{"compound": "hexagonal delafossite copper scandium oxide", "method": "GW (G0W0@r2SCAN)", "calculated band gap Eg [eV]": 3.9, "expt.": "CuScO2 (phase not stated): optical gap 3.3 eV"}
{"compound": "Na4Bi3MnS8", "space_group": "R-3m", "method": "HSE06", "calculated band gap Eg [eV]": 0.1}